r2SCAN meta-GGA gives a (10-1) slab of SrP7 (strontium phosphide) [No. 14] (Sr-terminated, with P beneath) a work function of 3.89 eV. r2SCAN meta-GGA gives a (10-11) slab of Zr2Ru3Sb2 (zirconium ruthenium antimonide) [No. 160] (terminated by half a layer of Sb, with Ru, Zr, Ru, Sb and Ru beneath, from the bulk band edges) a valence band maximum below the vacuum level of 3.97 eV. r²SCAN with HSE06 band edges gives a missing magnesium atom in Mg2ZnS3 (magnesium zinc sulfide) [No. 9] (site at 0 0.08 0, multiplicity 4, Wyckoff letter a) (remark: further charges may be stable) an ε(3+/2+) − E_v of 0.41 eV, an E_c − ε(3+/2+) of 3.69 eV, an ε(2+/-) − E_v of 0.97 eV, an E_c − ε(2+/-) of 3.13 eV, an ε(-/2-) − E_v of 2.14 eV and an E_c − ε(-/2-) of 1.96 eV. r²SCAN+U predicts that a (110) slab of V2SiO4 [No. 62] (terminated by 2 O, with SiO beneath) has a calculated electronic band gap of the surface of 1.00 eV. r2SCAN meta-GGA predicts that a chlorine dopant on a sulfur site paired with a missing molybdenum atom in molybdenite (MoS2) [No. 194] has a binding energy of the complex (Cl_S^{+} + v_Mo^{-} → (Cl_S-v_Mo)^{0}, isolated defects minus complex) of 1.63 eV, a binding energy of the complex (Cl_S^{+} + v_Mo^{2-} → (Cl_S-v_Mo)^{-}, isolated defects minus complex) of 2.04 eV and a binding energy of the complex (Cl_S^{0} + v_Mo^{2-} → (Cl_S-v_Mo)^{2-}, isolated defects minus complex) of 2.15 eV. r2SCAN meta-GGA gives a (010) slab of Ag2MnCr2Se6 (silver manganese chromium selenide) [No. 12] (CrSe2-terminated, with Ag beneath) a mean of the two principal surface stresses (tension positive) of 0.8 N/m. r²SCAN+U gives a random solid solution of Sr2Mo0.5Ru0.5O4 [No. 71] (remark: One of its two starts of the spins gave no result, and may have been far lower, so its energies are only upper limits) an average volume per atom of 14.0 Å^3/atom. PBE0 gives a carbon dopant on a nitrogen site paired with an oxygen dopant on a nitrogen site in AlN (aluminum nitride) a binding energy of the complex (C_N^{+} + O_N^{+} → (C_N-O_N)^{2+}, isolated defects minus complex) of -0.40 eV, a binding energy of the complex (C_N^{0} + O_N^{+} → (C_N-O_N)^{+}, isolated defects minus complex) of 0.09 eV, a binding energy of the complex (C_N^{-} + O_N^{+} → (C_N-O_N)^{0}, isolated defects minus complex) of 0.64 eV and a binding energy of the complex (C_N^{-} + O_N^{-} → (C_N-O_N)^{2-}, isolated defects minus complex) of -0.21 eV. HSE06 hybrid DFT predicts that a lithium dopant on a gallium site paired with hydrogen in an interstitial position in GaN (gallium nitride) has a binding energy of the complex (Li_Ga^{0} + H_i^{+} → (Li_Ga-H_i)^{+}, isolated defects minus complex) of 1.49 eV, a binding energy of the complex (Li_Ga^{-} + H_i^{+} → (Li_Ga-H_i)^{0}, isolated defects minus complex) of 2.01 eV and a binding energy of the complex (Li_Ga^{2-} + H_i^{+} → (Li_Ga-H_i)^{-}, isolated defects minus complex) of 2.63 eV. r2SCAN meta-GGA gives a (010) slab of ScO (scandium oxide) [No. 59] (terminated by half a layer of ScO, with O beneath) a work function of 3.16 eV. r²SCAN with HSE06 band edges predicts that arsenic on the aluminum site in ordered Ga0.25Al0.75As [No. 215] has an ε(2+/+) − E_v of 0.62 eV, an E_c − ε(2+/+) of 1.28 eV, an ε(+/0) − E_v of 1.07 eV and an E_c − ε(+/0) of 0.82 eV. r2SCAN meta-GGA gives a (110) slab of Tb3Cu3Sb4 (terbium copper antimonide) [No. 220] (terminated by half a layer of Sb, with TbCu beneath) (remark: 4f levels left out) a height of occupied surface states above the valence-band maximum (VBM) of 0.17 eV and a mean of the two principal surface stresses (tension positive) of 1.5 N/m. HSE06 hybrid DFT predicts that N vacancy in ZnCN2 [I-42d] has an ε(+/0) − E_v of 3.31 eV, an E_c − ε(+/0) of 1.61 eV, an ε(0/-) − E_v of 3.40 eV and an E_c − ε(0/-) of 1.52 eV. r²SCAN with HSE06 band edges predicts that a potassium dopant on a barium site in BaGeTeO6 [No. 149] (growth conditions giving the lowest defect formation energy) has a defect formation enthalpy with the Fermi energy at midgap of 0.61 eV. r2SCAN meta-GGA predicts that a neutral missing nickel atom in Ni-Zn-Sn compound NiZnSn [No. 216] (Ni-rich regime) has an energy of formation of 0.72 eV. r²SCAN with HSE06 band edges gives a magnesium dopant on an aluminum site in chalcopyrite CuAlSe2 an ε(0/-) − E_v of 0.11 eV and an E_c − ε(0/-) of 2.17 eV.